First-principles data

We ran DFT (PBEsol) on Sr₈Si₃GeO₁₆ in P1 and found that its formation enthalpy is -3.0 eV/atom. We ran rev-vdW-DF2 on Mo2O2Br3Cl5 in P1 and found that its formation enthalpy is -1.2 eV/atom. When FeRhSe₂ in P4̄m2 is calculated with DFT (PBEsol) (remark: doubtful: it includes the strain energy of another functional's geometry), the formation enthalpy is -0.2 eV/atom. We ran HSE06 hybrid DFT on Zr₄NbC₅ in I4/mmm and found that its formation enthalpy is -1.0 eV/atom. When Ga₃Bi in P6₃/mmc is calculated with OFR2 (remark: doubtful: it includes the strain energy of another functional's geometry), the formation enthalpy is 0.2 eV/atom. When Sc₄As₂PS in Imma is calculated with PET-OMAD-S (machine-learned potential), the formation enthalpy is -1.6 eV/atom. When MgRh₃In₂ in Cmmm is calculated with PET-OMAD-S (machine-learned potential), the formation enthalpy is -0.5 eV/atom. When ScAl₃Ge₂Se₂ in I4/mmm is calculated with r2SCAN meta-GGA, the formation enthalpy is -0.4 eV/atom.